Sc2Se2Te [R3m] (-1% biaxial strain in the (0001) plane) was studied in PBE+D3(BJ), where its ΔE vs. the undeformed cell equals 1.811 meV atom⁻¹ and its mean in-plane normal stress in the tension-positive convention equals -1.127 GPa.

tetragonal GeSi₅ [I4̄m2] ((110) in-plane biaxial strain of -1.5%, no out-of-plane cell relaxation) was studied in DFT (PBEsol), where its ΔE vs. the undeformed cell equals 6.300 meV atom⁻¹ and its mean in-plane normal stress in the tension-positive convention equals -3.356 GPa.

Within PET-OMAD-S (machine-learned potential), trigonal Zr₃Mo₂AlN₆ [P3m1] (-3% uniaxial deformation along [0001]) is found to have a ΔE vs. the undeformed cell of 14.01 meV atom⁻¹ and an axial stress under uniaxial loading (tensile positive) of -13.53 GPa.

TiNi [P4/nmm] (+1% biaxial strain in the (001) plane) was studied in PET-OMAD-S (machine-learned potential), where its ΔE vs. the undeformed cell equals 1.701 meV atom⁻¹ and its mean in-plane normal stress in the tension-positive convention equals 2.058 GPa.

monoclinic Bi₂Sb₂Se₃Te₃ [Cm] (sheared by +3.38% between the [001] and [010] axes) was studied in PET-OMAD-S+D3(BJ) (machine-learned potential), where its ΔE vs. the undeformed cell equals 2.347 meV atom⁻¹ and its τ equals 0.790 GPa.

A 2D sheet of MoSTe (biaxially strained in plane by +2%) was studied in DFT (PBEsol), where its ΔE vs. the undeformed cell equals 9.869 meV atom⁻¹ and its average in-plane stress σ_2D (+ tensile, − compressive) equals 2.556 N/m.

Within PET-MAD-S 1.6+D3(BJ) (machine-learned potential), hexagonal SnMoS₄ [P6̄m2] (under biaxial strain of +1.5% in the (0001) plane) is found to have a ΔE vs. the undeformed cell of 6.957 meV atom⁻¹ and a mean in-plane normal stress in the tension-positive convention of 3.618 GPa.

Within GFN1-xTB (tight binding), rhombohedral InGa₄P₃As₂ [R3m] (under biaxial strain of -2% in the (101̄0) plane) is found to have a ΔE vs. the undeformed cell of 7.579 meV atom⁻¹ and a mean in-plane normal stress in the tension-positive convention of -2.645 GPa.